Simulation summary

Compound	Space group	Functional	Plasma frequency ω_p [eV]	rms electron speed at E_F [×10⁶ m/s]	Allen–Dynes logarithmically averaged phonon energy [meV]	α²F(ω)/ω-weighted RMS phonon energy [meV]	EPC constant λ × second moment of the phonon energy ⟨ω²⟩ [meV²]	Phonon energy at which the cumulative electron-phonon coupling λ(ω) reaches half its total [meV]
C15 NbCr2	Fd-3m	DFT-r2SCAN	4.0	0.28	20	24	540	22